Computed values

1. zinc-blende cadmium telluride (F-43m), complex formed by Cd-site Na and Cd-site Ga: r2SCAN meta-GGA pairing energy (positive = bound) for (Ga_Cd-Na_Cd)^{×} from Ga_Cd^{•} + Na_Cd′ 0.33 eV
2. monoclinic ZrO2 (P21/c), Ga on Zr's site next to Hf on Zr's site: PBE0 pairing energy (positive = bound) for (Ga_Zr-Hf_Zr)^{×} from Ga_Zr^{×} + Hf_Zr^{×} 0.01 eV, pairing energy (positive = bound) for (Ga_Zr-Hf_Zr)′ from Ga_Zr′ + Hf_Zr^{×} 0.01 eV
3. alpha-alumina (R-3c), complex formed by an O vacancy and Al-site Ca: r2SCAN meta-GGA pairing energy (positive = bound) for (Ca_Al-V_O)^{••} from Ca_Al^{×} + V_O^{••} 1.66 eV, pairing energy (positive = bound) for (Ca_Al-V_O)^{•} from Ca_Al′ + V_O^{••} 2.29 eV, pairing energy (positive = bound) for (Ca_Al-V_O)^{×} from Ca_Al′ + V_O^{•} 1.71 eV, pairing energy (positive = bound) for (Ca_Al-V_O)′ from Ca_Al′ + V_O^{×} 0.78 eV
4. wurtzite gallium nitride (P63mc), complex formed by Ga-site Zn and Ga-site Be: HSE06 hybrid DFT (remark: the host may rearrange around Be_Ga–Zn_Ga(+1)) pairing energy (positive = bound) for Fermi level at the valence band maximum 0.86 eV